Compound  Symmetry  Case  Method  Result
Fe2Ca4O7  Cmce  -  PBE+U  unit-cell parameter a 12.79 angstrom; lattice parameter b 5.293 angstrom; c-axis length 9.970 angstrom
Al2CuAuO4  P-6m2  at 9 GPa  DFT (PBEsol)  unit-cell parameter a 2.823 angstrom; c-axis length 11.65 angstrom; crystallographic density Dx 7.816 g/cm³; mean nearest-neighbour distance 1.890 angstrom
Nb4NaO5F  P4/mmm  (001) biaxial strain, ε = +1%  DFT (r2SCAN)  unit-cell parameter a 4.195 angstrom; c-axis length 8.193 angstrom; crystallographic density Dx 5.685 g/cm³; mean nearest-neighbour distance 2.175 angstrom; shortest F nearest-neighbour distance 2.129 angstrom; maximum distance from F to its first-shell neighbors 2.129 angstrom
HfZrNbN3  I4mm  -2% biaxial strain in the (110) plane  DFT (r2SCAN)  unit-cell parameter a 3.161 angstrom; c-axis length 13.36 angstrom; crystallographic density Dx 10.07 g/cm³; mean nearest-neighbour distance 2.167 angstrom; shortest Nb nearest-neighbour distance 2.207 angstrom; maximum distance from Nb to its first-shell neighbors 2.294 angstrom
ordered W0.25Mo0.75Si2  C2/m  (001) biaxial strain, ε = +0.8%  DFT (r2SCAN)  unit-cell parameter a 8.515 angstrom; lattice parameter b 3.231 angstrom; c-axis length 12.37 angstrom; crystallographic density Dx 7.105 g/cm³; mean nearest-neighbour distance 2.595 angstrom; shortest Si nearest-neighbour distance 2.586 angstrom
MoZr3N4  Cmmm  at 6 GPa  DFT (PBEsol)  unit-cell parameter a 6.254 angstrom; lattice parameter b 8.913 angstrom; c-axis length 3.172 angstrom; crystallographic density Dx 7.996 g/cm³; mean nearest-neighbour distance 2.221 angstrom; shortest Zr nearest-neighbour distance 2.213 angstrom
Nb2ZrPb3O9  P4/mmm  (001) biaxial strain, ε = +2%  DFT (r2SCAN)  unit-cell parameter a 4.172 angstrom; c-axis length 12.15 angstrom; crystallographic density Dx 8.186 g/cm³; mean nearest-neighbour distance 2.217 angstrom; shortest Zr nearest-neighbour distance 2.085 angstrom; maximum distance from Zr to its first-shell neighbors 2.086 angstrom
NiRhCo2P2  P-62m  +1% uniaxial strain parallel to [0001]  DFT (PBE)  unit-cell parameter a 6.003 angstrom; c-axis length 6.749 angstrom; crystallographic density Dx 8.075 g/cm³; mean nearest-neighbour distance 2.270 angstrom; shortest Rh nearest-neighbour distance 2.219 angstrom; maximum distance from Rh to its first-shell neighbors 2.388 angstrom